Simulation summary

Mg2CdZnO4 in P4/mmm, +2% biaxial strain in the (110) plane by LAK → theoretical smallest direct gap 2.935 eV
RuIr$_{2}$NiSi$_{8}$ in Cm, No. 8 by PET-OMat-S (machine-learned potential) (remark: without LO-TO splitting) → highest zone-center phonon frequency 375 cm-1
CsCl-type RuHf by PET-MAD-S 1.6 (machine-learned potential) → longitudinal speed of sound in a polycrystal 4.418 km/s, transverse speed of sound in a polycrystal 2.509 km/s, elastic Debye temperature 323.0 K
γ-lithium metaborate by LDA → mean electronic relative permittivity 2.962, long-wavelength refractive index (mean over directions) 1.721, birefringence (extraordinary less ordinary index) 0.020
H$_{2}$ZrMoO$_{6}$ in R$\bar{3}$, No. 148 by PET-OMAD-S (machine-learned potential) → lowest optical phonon at the zone centre (negative if imaginary) -1424 cm⁻¹
Li$_{4}$Au$_{2}$SnPb in R3m, No. 160 by PET-OMAD-S (machine-learned potential) → volume 17.3 Å³/atom
spinel cadmium indium sulfide by r2SCAN (remark: doubtful: it includes the strain energy of another functional's geometry) → formation energy -0.84 eV/atom
SiSn in Fm$\bar{3}$m, No. 225 by r2SCAN (remark: doubtful: it includes the strain energy of another functional's geometry) → energy relative to the R-3m structure 183.9 meV/atom
W$_{4}$SSe$_{7}$ in Pm, No. 6, +0.5% biaxial strain in the (001) plane by PBE+D3(BJ) (remark: doubtful) → mean electron effective mass 0.47 m_e
RhCuAl$_{2}$ in P4/mmm, No. 123 by PBEsol → elastic constant C13 141.6 GPa, elastic constant C33 201.7 GPa, elastic constant C44 108.1 GPa, Poisson's ratio (Hill average) 0.312, longitudinal speed of sound in a polycrystal 6.091 km/s, transverse speed of sound in a polycrystal 3.182 km/s
Pb2SbTaO6 in Fm-3m by PET-MAD-S 1.6 (machine-learned potential) → volume 14.7 Å³/atom
TaCo2 in Fd-3m, -0.5% biaxial strain in the (111) plane by PBEsol → lattice constant a 6.622 Å, density 13.67 g/cm³, mean distance to the nearest neighbour 2.471 Å, shortest distance from Ta to its first shell of neighbours 2.739 Å, longest distance from Ta to its first shell of neighbours 2.874 Å; vs lab value: unstrained TaCo2 (α, MgZn2 type, P63/mmc): density 12.73 g/cm³ (X-ray density, X-ray diffraction); unstrained TaCo2 (β, C15 Cu2Mg type, Fd-3m): a = 6.72 Å (high-temperature phase)